Simulation summary

At the r²SCAN level, diffusion of interstitial lithium in HfN [Fm-3m] shows a Bader charge of Li (at the transition state) of 0.77 e, a magnetic moment of Li (at the transition state) of 0.0 μB, a relaxation volume (at the transition state) of 10.3 Å³, a shortest Li-N distance (at the transition state) of 1.71 Å and a shortest Li-Hf distance (at the transition state) of 2.03 Å.
At the r2SCAN+rVV10 level, single Li atom on suspended 1H-MoS2 monolayer with a nearest opposite-face pair of S vacancies at 2% biaxial tension (where it lands) shows a Bader charge of Li of 0.92 e, a Hirshfeld moment of Li of 0.01 μB, a net spin moment of 1 μB, a shortest Li-S distance of 2.54 Å and a shortest Li-Mo distance of 2.98 Å.
At the r2SCAN+rVV10 level, single Li atom on freestanding h-BN monolayer with a 21.8° tilt grain boundary of pentagon-heptagon (5-7) pairs containing N-N bonds (where it lands from below) shows a Bader charge of Li of 0.22 e, a Hirshfeld moment of Li of 0.71 μB, a net spin moment of 1 μB and a shortest Li-N distance of 2.20 Å.
According to r²SCAN, Li_i in amorphous TiO2 (charge +1, mean over cells' lowest sites) (remark: a learned potential made the glass) has a Bader charge of Li of 0.92 e and a net spin moment of 0 μB.
At the r²SCAN level, vacancy-mediated lithium diffusion in WC [P-6m2] (on W's site, paired with a vacancy of W) shows a Bader charge of Li (at the transition state) of 0.86 e, a magnetic moment of Li (at the transition state) of 0.0 μB, a relaxation volume (at the transition state) of -0.4 Å³, a shortest Li-C distance (at the transition state) of 2.24 Å and a shortest Li-W distance (at the transition state) of 2.79 Å.
At the r²SCAN level, the Hf_In-Li_Zn associate in InGaZnO4 [P2/m] (Ga and Zn ordered in rows, charge 0, on the In site with 6 O at 2.17 to 2.23 Å, atom: Li with 5 O at 1.97 to 2.28 Å, part of the defect) shows a Bader charge of Li (ground state) of 0.86 e.